Simulation summary

DFT (PBEsol) gives trigonal GaBAs2 (P3m1) a theoretical density of 5.356 g/cm3, a mean distance to the closest neighbouring atom of 2.197 angstrom, a unit-cell edge length a of 3.658 angstrom, a lattice constant c of 12.33 angstrom and an average distance from the As site to its first coordination shell of 2.253 angstrom.

r2SCAN meta-GGA predicts that a sheet of Pt4SeS7 (+2% biaxial strain in its plane) has a direction-averaged hole mass mh (harmonic mean) of 0.924 m_e, an E_strain of 10.48 meV atom⁻¹ and a mean normal membrane stress (tension positive) of 2.270 N/m.